Crystal	Symmetry	Case	Method	Remark	Result
C13H16Ru	No. 2	under 6 GPa pressure	HSE06+D3(BJ)	doubtful: the cell isn't fully relaxed	minimum optical phonon frequency ω_min at the Γ point (imaginary modes negative) 66.51 cm⁻¹
La3Co2N6	I4/mmm	-	PET-OMat-S (machine-learned potential)	-	average volume per atom 13.4 Å³ per atom
Ge3Bi6SbAs2	No. 12	-	PET-MAD-S 1.6 (machine-learned potential)	-	E_form 0.22 eV atom⁻¹
CuAl6	C2/m	-	SCAN+rVV10	-	D(E) averaged from about 0.2 eV below to about 0.2 eV above EF 0.329 states/eV per atom
ε-In2S3	-	[11-20], [1-100] shear strain component = +1.8%	GGA-PBEsol	-	me* 0.07 m₀
Hg2Zn5S5Se2	No. 160	(0001) in-plane biaxial strain of +0.8%	r²SCAN	-	me* 0.13 m₀
Cs2AuI3Br2	No. 2	-	HSE	-	average volume per atom 47.0 Å³ per atom
ordered Ba0.5Sr0.5Mg2.5Hg2.5	No. 47	-	PET-OMat-S (machine-learned potential)	-	E_form -0.30 eV atom⁻¹
Zr2ZnAl	No. 123	-	GGA-PBEsol	-	E_form -0.37 eV atom⁻¹
Sb2AlP2As	No. 139	-	GGA-PBEsol	-	average volume per atom 20.4 Å³ per atom
SrFe2Se4	I4/m	+0.8% biaxial strain in the (001) plane	GGA-PBEsol	-	magnetic moment 0.16 μB/atom
1T-Gd2CCl2	-	-	LDA	-	magnetic moment 2.80 μB/atom
AgC2Se2O6F6	P-1	on the lattice of AgC2S2O6F6	rev-vdW-DF2	-	calculated band gap Eg 0.00 eV
Ag2SnSe2Te	No. 36	-	PBEsol+D3(BJ)	-	E_form 0.05 eV atom⁻¹
Ge5H10N2Te2	C2/c	at 6 GPa	rVV10	-	harmonic average of the effective mass of holes over crystal directions 0.892 m₀
PbCd2SSe2	No. 8	-	r²SCAN	-	E_form -0.65 eV atom⁻¹